amorphous oxide of In and Zn in the atomic ratio 1:5, O atom (bonded to 4 Zn at 1.93 to 1.99 Å), pristine, quenched model 5; r²SCAN (remark: such values missed their lab check; a learned potential made the glass); ¹⁷O NMR quadrupolar coupling parameter C_Q -2.28 MHz; asymmetry parameter of the nuclear quadrupole interaction 0.23
amorphous oxide of In and Ga in the atomic ratio 1:2, O atom (bonded to 2 In and 1 Ga; 3.38 Å from the defect) at an O vacancy (charge +2; the missing O was bonded to 2 In and 2 Ga; nearest metals In at 2.0 Å, Ga at 2.3 Å, Ga at 2.4 Å, In at 2.5 Å and In at 3.5 Å); LAK on r2SCAN geometries (remark: such values missed their lab check; a learned potential made the glass; the sign means little, as η is near 1); ¹⁷O NMR quadrupolar coupling parameter C_Q -2.58 MHz
In2O3 (amorphous), O atom (bonded to 4 In; 2.73 Å from the defect) at an O vacancy with one H 2.5 Å away (charge -1; as H on metal; the missing O was bonded to 3 In; the metals nearest to the vacant site are In at 1.7 Å, In at 2.0 Å, In at 2.5 Å, In at 3.3 Å and In at 4.0 Å); r²SCAN (remark: such values missed their lab check; a learned potential made the glass; it may ionize in a larger cell; metals trap two of the electrons, and in HSE06 such forms are almost never as stable as charge +1); ¹⁷O NMR quadrupolar coupling parameter C_Q -2.17 MHz; asymmetry parameter of the nuclear quadrupole interaction 0.85
amorphous In-Zn oxide (In:Zn = 5:1), O atom (bonded to 3 In; 3.09 Å from the defect) at interstitial H (charge -1; as a hydroxyl; nearest metals In at 2.5 Å, In at 2.5 Å, In at 2.6 Å, In at 2.9 Å and In at 2.9 Å); r²SCAN (remark: such values missed their lab check; a learned potential made the glass; the structure isn't a minimum in HSE06; it may ionize in a larger cell; metals trap two of the electrons, and in HSE06 such forms are almost never as stable as charge +1; includes a lasting rearrangement of the glass); ¹⁷O NMR quadrupolar coupling parameter C_Q 5.41 MHz; asymmetry parameter of the nuclear quadrupole interaction 0.48